Calculated properties

GdTlOSe (space group No. 129) was studied in HSE, where its theoretical bandgap equals 1.3 eV.

Within r2SCAN+rVV10, YbKFr₂Cl₆ (space group No. 225) is found to have a theoretical bandgap of 0.8 eV.

Within r²SCAN, ZrPbF₆ (space group No. 225) is found to have a theoretical bandgap of 6.0 eV.

SmNdNa₂S₄ (space group No. 10) was studied in r²SCAN (remark: 4f levels left out), where its theoretical bandgap equals 2.5 eV.

ZnIr₂Sc (space group No. 123) was studied in r²SCAN, where its theoretical bandgap equals 0.0 eV.

Within HSE, MnBiSr₃O₆ (space group No. 14) is found to have a theoretical bandgap of 2.9 eV.

Within HSE, SrY2PdO5 (space group P4/mbm) is found to have a theoretical bandgap of 4.0 eV.

Within r2SCAN+U, PuFeHgO₆ (space group No. 163) is found to have a theoretical bandgap of 1.1 eV.

Cd₄CaO₅ (space group No. 87) was studied in HSE, where its theoretical bandgap equals 1.6 eV.

CuRb₅P₂ (space group No. 166) was studied in r2SCAN+rVV10, where its theoretical bandgap equals 1.2 eV.

HgNO₄H (space group No. 14) was studied in HSE, where its theoretical bandgap equals 3.8 eV.

Within r2SCAN+rVV10, UKSe₃S (space group No. 11) is found to have a theoretical bandgap of 0.9 eV.

PdTa₂Se₂S₄ (space group No. 12) was studied in HSE, where its theoretical bandgap equals 0.0 eV.

Within r²SCAN, AmPaO₄ (space group No. 123) is found to have a theoretical bandgap of 0.7 eV.

CoFe₂P₃O₁₂ (space group No. 167) was studied in HSE, where its theoretical bandgap equals 1.8 eV.

Within HSE, HgCsF₄ (space group No. 15) is found to have a theoretical bandgap of 2.3 eV.

GaCu₄Y (space group No. 216) was studied in HSE, where its theoretical bandgap equals 0.0 eV.

Within HSE, SnZrCuS₄ (space group No. 74) is found to have a theoretical bandgap of 0.0 eV.

Within HSE, MoCeBaN₄ (space group No. 11) is found to have a theoretical bandgap of 2.3 eV.

Within r²SCAN, Au₆Pd₅Ti (space group No. 65) is found to have a theoretical bandgap of 0.0 eV.

KPbO2 (space group P-1) was studied in HSE, where its theoretical bandgap equals 2.5 eV.

Within HSE, PbCo₂Lu₂ (space group No. 65) is found to have a theoretical bandgap of 0.0 eV.

Within HSE, ordered AgTe₀.₅Se₁.₅ (space group No. 9) is found to have a theoretical bandgap of 0.2 eV.

TiSrO₃ (space group No. 11) was studied in GW (G₀W₀@r2SCAN), where its theoretical bandgap equals 6.3 eV. In the lab, TiSrO3 (perovskite) shows a band gap of 3.2 eV (n-type anode, band-gap light photon energy).

Within HSE, Tl2PdCr2S6 (space group C2/m) is found to have a theoretical bandgap of 0.9 eV.

Within HSE, GaPdCuO₄ (space group No. 74) is found to have a theoretical bandgap of 0.8 eV.

Within HSE, Nb₃AgO₈ (space group No. 72) is found to have a theoretical bandgap of 3.0 eV.

MoBaO₃ (space group No. 20) was studied in HSE, where its theoretical bandgap equals 1.3 eV.

Within HSE, RbH2Cl3 (space group C2/c) is found to have a theoretical bandgap of 6.8 eV.

Within HSE, C₆H₈Li₂O₄ (space group No. 2) is found to have a theoretical bandgap of 6.7 eV.

NiCa₃C₄ (space group No. 12) was studied in HSE, where its theoretical bandgap equals 0.0 eV.

Within HSE, Bi₂Cs₄O₅ (space group No. 8) is found to have a theoretical bandgap of 3.9 eV.